| Formula | Space group | Case | Theory | Remark | Result |
|---|---|---|---|---|---|
| BiSO | No. 139 | - | SOGGA | doubtful: the gap is so narrow that the bands may be inverted | hole mass (harmonic mean over directions) 0.260 m_e |
| Al₄GaPAs₄ | No. 44 | (010)-oriented surface, d_slab = 10.0 Å | r²SCAN | - | electron affinity 4.3 eV |
| InSbO3 | R3m | Ge substituting for Sb, 1 in 7 | MACE-MPA-0 (machine-learned potential) | - | substitution energy 0.4 eV |
| Ir₄Sc₅Mg | No. 123 | (110)-oriented surface, d_slab = 4.4 Å | r²SCAN+D3(BJ) | - | work function 3.6 eV |
| Cu₂BaSb₂ | No. 129 | (100)-oriented surface, d_slab = 9.3 Å | r²SCAN | - | surface energy 0.6 J/m² |
| U₂Cs₂O₆BrCl | No. 6 | - | PBEsol | - | static dielectric constant 10 |
| ordered NiBr₁.₂₅Cl₀.₇₅ | No. 1 | - | rVV10 | - | bulk modulus 24 GPa |
| Ni₂YLaGe₄ | No. 38 | (110)-oriented surface, d_slab = 5.9 Å | MS-B86bl | - | density of states within about 0.2 eV of the Fermi level 0.474 states/eV per atom |